According to B3LYP-D4/C-PCM with 12 explicit outer waters, [Zr(O2)(OH)3(H2O)]- in aqueous media (roughly trigonal prismatic, singlet, ligand bound by 2 O; ligand, in any protonation state: peroxide) has a mean Zr–O_ligand bond distance of 2.070 Å, an average Zr–O(hydroxide) bond length of 2.079 Å, an average zirconium–water bond length of 2.284 Å, a number of hydrogen bonds donated to outer-sphere water molecules of 4 and a number of H-bonds accepted from outer-shell waters of 8.